Simulation summary

Crystal, Space group, Case, Functional, Remark, Result, measured
Cu2O, Pn-3m, Mg on Cu's site next to Mg on Cu's site, r2SCAN, -, metastable (+2/+1) double donor level above the valence band -0.40 eV, -
Zn3P2S8, P-4n2, "(100) surface, ending in half a plane of P2S4 over 2 S", r2SCAN, -, E_surf 0.5 J m⁻², -
monoclinic InSe, -, "V_In, optimal growth conditions for forming the defect", r2SCAN+rVV10 with HSE06 band edges, further charges may be stable, formation energy in the +3 charge state with the Fermi level at the valence band maximum 2.53 eV; formation energy in the +2 charge state with the Fermi level at the valence band maximum 3.03 eV; formation energy in the +1 charge state with the Fermi level at the valence band maximum 2.64 eV; formation energy in the 0 charge state with the Fermi level at the valence band maximum 2.96 eV; formation energy in the -1 charge state with the Fermi level at the valence band maximum 3.32 eV; formation energy in the -2 charge state with the Fermi level at the valence band maximum 3.94 eV, -
SI2O6, C2/c, "C on O's site, site 8f at 0.02 0.36 0.15, in equilibrium with the phases into which the crystal would decompose", r2SCAN+rVV10 with HSE06 band edges, further charges may be stable, formation energy in the 0 charge state with the Fermi level at the valence band maximum 9.07 eV; formation energy in the -1 charge state with the Fermi level at the valence band maximum 10.61 eV; formation energy in the -2 charge state with the Fermi level at the valence band maximum 12.60 eV, -
Ti2WO6, P-31m, "(10-11) surface, ending in O over O and Ti", r2SCAN, -, E_surf 1.2 J m⁻², -
ordered Mg0.5Zn0.5O, "Pmc21, No. 26", V_Zn, r2SCAN with HSE06 band edges, further charges may be stable, (-1/-2) double acceptor level above the valence band 2.33 eV; (-1/-2) double acceptor level below the conduction band 1.53 eV, -
orthorhombic CaTiO3, -, "V_O (q = 0), Wyckoff position 8d at (0.21, 0.54, 0.71), in the O-rich limit", r2SCAN, -, defect formation enthalpy ΔHf 5.7 eV, -
alpha-Ti, P63/mmc, "neutral Ti vacancy, Ti-rich", r2SCAN, -, defect formation enthalpy ΔHf 2.3 eV, Ti (P63/mmc): vacancy formation energy = 1.27 eV
wurtzite GaN, -, O_N-Sc_Ga complex, HSE06, -, binding energy of the complex for Fermi level at the valence band maximum (positive if bound) 0.35 eV; binding energy of the complex for Fermi level in the middle of the gap (positive if bound) 0.35 eV; binding energy of the complex for Fermi level at the conduction band minimum (positive if bound) 0.35 eV; binding energy of the complex for neutral pair from neutral constituents (positive if bound) 0.35 eV, -
barium ruthenium rhodium germanide BaRuRhGe2, "I-4m2, No. 119", "(101) surface, Ge-terminated, with Rh beneath", r2SCAN, -, electron work function 4.2 eV, -
zinc-blende GaAs, "F-43m, No. 216", Fe_Ga, r2SCAN with HSE06 band edges, -, (0/-1) acceptor level above the valence band 0.65 eV; (0/-1) acceptor level below the conduction band 0.70 eV, "GaAs (F-43m): defect level above the valence band = 0.52 eV (for Fe, deep acceptor, Ga site), defect level below the conduction band = 0.85 eV (for Fe, 218 K, acceptor, substitutional, DLOS)"
ordered CuAlTe1.5Se0.5, "C2, No. 5", "(110) surface, Se-terminated, with Al beneath, from the bulk band edges", HSE06, -, ionisation energy 5.6 eV, -
strontium bismuth oxide SrBiO3, "R3, No. 146", "(11-20) surface, terminated by 2 O, with O beneath, from the bulk band edges", r2SCAN, -, electron affinity (EA) 3.4 eV, -
Nb-Ru compound Nb2Ru, "P-3m1, No. 164", "(10-10) surface, NbRu-terminated, with 2 Nb beneath", r2SCAN, -, "shift of the outer Nb atoms toward the vacuum, relative to the slab midplane -0.08 Å; shift of the outer Ru atoms toward the vacuum, relative to the slab midplane -0.31 Å", -
InAsF6, "R-3, No. 148", V_F, r2SCAN with HSE06 band edges, further charges may be stable, (+1/0) donor level above the valence band 0.95 eV; (+1/0) donor level below the conduction band 3.83 eV; (0/-1) acceptor level above the valence band 1.82 eV; (0/-1) acceptor level below the conduction band 2.96 eV, -
Sc2Se3, R-3m, -, r2SCAN+rVV10, -, layer height h from lowest to highest nucleus 6.23 Å; lattice strain on going from bulk to free-standing monolayer 0.0 %; interlayer spacing in the crystal 9.37 Å; closest atomic contact between neighboring layers 3.85 Å, -
Cu3SbSe3, "Pnma, No. 62", "V_Cu, Wyckoff position 4c at (0.21, 0.25, 0.05), growth conditions giving the defect its lowest formation energy", r2SCAN with HSE06 band edges, -, defect formation energy at mid-gap -0.28 eV, -
monoclinic HfO2, -, Pd_i, DD-RSH-CAM, -, "spectral width of the emission at T = 300 K (h⁺ capture, initial q = +1) 0.78 eV", -
Ba2LaSbO6, "R-3, No. 148", V_O, r2SCAN with HSE06 band edges, further charges may be stable, (+2/0) transition level above the valence band 2.93 eV; (+2/0) transition level below the conduction band 2.93 eV, -
SrRh2B2N, I4/mmm, "(101) surface, ending in half a plane of Sr over Rh", r2SCAN, -, E_surf 1.7 J m⁻², -
calcium aluminum oxide CaAl2O4, "P21/m, No. 11", "V_Al (q = 0), Wyckoff position 2e at (0.84, 0.25, 0.89), Al-rich limit", r2SCAN, -, unrelaxed E_form 13.34 eV; change in net magnetic moment 3 μB, -
zinc beryllium telluride ZnBe3Te4, "P-43m, No. 215", "Be_Zn, optimal growth conditions for forming the defect", r2SCAN with HSE06 band edges, "Its formation energy is below zero at every Fermi level, so either the crystal takes up this defect in bulk, or a competing phase that would limit it isn't listed", formation energy in the 0 charge state with the Fermi level at the valence band maximum -0.12 eV, -
InSbS3, "Pnma, No. 62", vanadium replacing indium, r2SCAN+rVV10 with HSE06 band edges, -, (+2/+1) double donor level above the valence band 0.57 eV; (+2/+1) double donor level below the conduction band 1.57 eV; (+1/0) donor level above the valence band 0.74 eV; (+1/0) donor level below the conduction band 1.39 eV; (0/-1) acceptor level above the valence band 1.54 eV; (0/-1) acceptor level below the conduction band 0.59 eV, -
AgAlGeO4, "I-4, No. 82", "(110) surface, O-terminated, with Ge beneath, from the bulk band edges", HSE06, -, electron affinity (EA) 5.0 eV, -